When monoclinic NiCaP2O7 [P2_1/c, no. 14] is calculated with r²SCAN+U, the electron mass (at 8° from [101]) is 37 m_e.

When monoclinic Pb3Ag2Br8 [C2/m, no. 12] is calculated with r²SCAN+rVV10, the electron mass (along b) is 0.37 m_e, the electron mass (along c) is 0.40 m_e and the electron mass (normal to the bc plane) is 4.0 m_e.

When orthorhombic PbHgRb2 [Cmcm, no. 63] is calculated with DFT (r2SCAN), the electron mass (along a) is 0.42 m_e, the electron mass (along c) is 0.78 m_e and the electron mass (along b) is 0.90 m_e.

When monoclinic Mn3KCs2F12 [C2/c, no. 15] is calculated with r²SCAN+U, the electron mass (at 3° from a) is 9.9 m_e and the electron mass (along b) is 16 m_e.